Computed values

Calculations on fluorite CaF2 with revPBE yield a lowest zone-center optical phonon frequency (negative if imaginary) of 208.9 cm^-1.
Calculations on Li2O [Pn-3m] with LDA yield a lowest zone-center optical phonon frequency (negative if imaginary) of -123.1 cm^-1.
Calculations on AgLiO [P4/mmm] (at p = 2.5 GPa) with PET-OMAD-S (machine-learned potential) yield a lowest zone-center optical phonon frequency (negative if imaginary) of 88.53 cm^-1.
With PET-OMat-S (machine-learned potential), we obtain for Ge3Sn [P-6m2] a lowest zone-center optical phonon frequency (negative if imaginary) of 33.09 cm^-1.
With MACE-MPA-0 (machine-learned potential), we obtain for Ga2SbAs [P3m1] a lowest zone-center optical phonon frequency (negative if imaginary) of 51.06 cm^-1.
Calculations on hexagonal diamond Si (+4.5% biaxial strain in (0001), no Poisson relaxation) with PBEsol yield a lowest zone-center optical phonon frequency (negative if imaginary) of 99.61 cm^-1.
Calculations on fluorite-type NiSi2 (+2.4% biaxial strain in (001), no Poisson relaxation) with LDA yield a lowest zone-center optical phonon frequency (negative if imaginary) of 280.4 cm^-1.
With PET-MAD-S 1.6 (machine-learned potential), we obtain for BaAlS2F [P4/mmm] a lowest zone-center optical phonon frequency (negative if imaginary) of -128.3 cm^-1.
Calculations on LaAlO3 [I4/mcm] ([001] axis strained uniaxially by +3%) with PET-MAD-S 1.6 (machine-learned potential) yield a lowest zone-center optical phonon frequency (negative if imaginary) of 48.81 cm^-1.
With PBE, we obtain for hcp Zn ([0001] axis strained uniaxially by +2%) a lowest zone-center optical phonon frequency (negative if imaginary) of 62.96 cm^-1.
Calculations on SnO2 [P4_2/mnm] (lattice parameters set to RuO2 values) with r2SCAN yield a lowest zone-center optical phonon frequency (negative if imaginary) of -162.6 cm^-1.
Calculations on Pb2HfTiO6 [Amm2] with PBEsol yield a lowest zone-center optical phonon frequency (negative if imaginary) of -70.75 cm^-1, a ⟨ε_∞⟩ of 6.701 and a n_∞ (orientational average) of 2.589.